Computed values

β-Ga2O3 (010) surface without adsorbates, intact adsorbed SiMe3Cl, areal coverage of 0.73 per square nanometer by r²SCAN on r²SCAN+rVV10 geometries (remark: the surface is metastable, as it has a lower form; at best metastable, as a reacted form is lower) → E_vac(with adsorbate) − E_vac(without adsorbate) -1.16 eV
tetragonal lead titanate (P4mm), Er(Ti) by r²SCAN (remark: this charge state isn't settled) → shortest Er–O bond length, q = +1 2.14 Å, Er dopant offset from the lattice site at q = +1 0.05 Å
amorphous indium gallium zinc oxide with an atomic ratio of In:Ga:Zn = 2:2:1, O atom (neighbours In at 2.04 Å (which has 5 O), In at 2.09 Å (5 O), Zn at 2.31 Å (6 O), In at 2.37 Å (6 O)), defect-free quenched configuration #6, spectral broadening 1 eV, measured ZnO peak used as the energy calibration standard by r²SCAN with half a core hole (remark: such values missed their lab check; a learned potential made the glass) → O K-edge onset energy (σ = 0.25 Mb) 530.95 eV, centre of gravity of the oxygen K-edge X-ray absorption spectrum over 528–548 eV 538.40 eV, energy of the 1st of 3 peaks in the oxygen K-edge X-ray absorption spectrum 533.4 eV, energy of the 2nd of 3 maxima in the oxygen K-edge X-ray absorption spectrum 537.9 eV, energy of the 3rd of 3 peaks in the O K-edge XAS spectrum 542.9 eV
reaction AlH(CH3)2Cl* + Cu* → Al(CH3)2Cl* + CuH* on Al/Cu-terminated θ-CuAl2(101) by harmonic transition-state theory on r²SCAN+rVV10//rev-vdW-DF2 (remark: the same calculation in rev-vdW-DF2 missed its lab check on barriers; a bond is so stretched that an adsorbate may be little more than its pieces; the saddle has no imaginary mode on a rigid slab) → log10 of the forward rate constant in site⁻¹ s⁻¹ at 200 °C and unit coverages 7.1, log10 of the forward rate constant in site⁻¹ s⁻¹ at 300 °C and unit coverages 8.0, log10 of the forward rate constant in site⁻¹ s⁻¹ at 400 °C and unit coverages 8.7
zircon-type hafnium silicate, Vac(O)–La(Hf) complex, minimum-energy configuration at every charge state by DD-r²SCAN (remark: the supercell may bias an open shell's anisotropy; not checked against measurements) → lowest eigenvalue of the elastic dipole tensor in charge state -2, with the Fermi level at the VBM (positive for lattice expansion) 14.9 eV, middle principal elastic dipole moment at charge -2, Fermi level at VBM (sign convention: positive expands the crystal) 24.6 eV, elastic dipole tensor, max. principal value (q = -2, E_F at VBM, > 0 for expansion) 30.1 eV
amorphous InGaZnO4 with a low mass density of 4.75 g cm⁻³, H atom (neighbours In at 1.76 Å (which has 4 O), Zn at 1.93 Å (3 O); nearest O at 2.67 and 2.92 Å) at an O vacancy holding one H (charge 0; as H on metal; the missing O was bonded to 1 In, 1 Ga and 1 Zn; nearest metals In at 2.1 Å, Zn at 2.1 Å, Ga at 3.0 Å, Ga at 3.5 Å and Zn at 3.7 Å) by HSE06 on r²SCAN geometries (remark: not checked against measurements; a learned potential made the glass; this form is never the stable one in HSE06) → ¹H isotropic hyperfine parameter a 3.0 MHz, weakest principal hyperfine coupling to the hydrogen-1 nucleus 1.8 MHz, middle eigenvalue of the ¹H hyperfine matrix (ordered by magnitude) 1.9 MHz, largest-magnitude principal value of the ¹H hyperfine tensor 5.2 MHz
PtAl (P213), free-standing 1.22 nm thick (100) film, 10 atomic layers, both faces Al/Pt-terminated and cut 0.92 Å above the next Al/Pt layer, with 4.2 O atoms/nm² adsorbed in an ordered layer on the top face, 300 K, current along the less conductive in-plane <100> axis by PBEsol on rescaled r²SCAN geometries (remark: not checked against measurements) → ballistic Landauer conductance per unit width at μ − E_F = -0.2 eV 4.56 G₀/nm, ballistic Landauer conductance per unit width at μ − E_F = -0.1 eV 4.16 G₀/nm, ballistic Landauer conductance per unit width at μ − E_F = +0.1 eV 2.97 G₀/nm, ballistic Landauer conductance per unit width at μ − E_F = +0.2 eV 3.16 G₀/nm
wurtzite aluminum nitride (P6_3mc), Hf(Al), charge 0, spin 1/2, about Cs symmetry, nucleus: N with 3 Al at 1.87 to 1.90 Å and 1 Hf at 2.10 Å, 2.1 Å from the atom with the most spin by PBEsol on HSE06 geometries (remark: rough, as it's sensitive to the k-mesh) → ¹⁴N isotropic hyperfine coupling constant 7.09 MHz, ¹⁴N dipolar HFCC A_dip (A∥ = A_iso + 2A_dip) 1.12 MHz